Computed values

Compound; Symmetry; Functional; Film extinction coefficient at 193 nm; Thin-film refractive index (n) at λ = 193 nm
Cr2 Cu5 O10; P-1, no. 2; r2SCAN+U with the gap of HSE06, with independent particles; 1.07; 2.07